Compound & Symmetry & System & Theory & Binding energy of the lowest direct exciton [eV] & Energy of the lowest bright exciton [eV] & Refractive index at 589 nm with excitons & experiment \\
\hline
anatase HfO2 & I41/amd & -2% uniaxial strain along [001] & HSE06+BSE & 0.544 & 5.727 & 2.076 & unstrained HfO2 (phase not stated): refractive index 1.95 (infrared) \\
gittinsite (CaZrSi$_{2}$O$_{7}$) & - & - & HSE06+BSE & 1.369 & 5.422 & 1.860 & refractive index 1.736 (gittinsite, at 589 nm) \\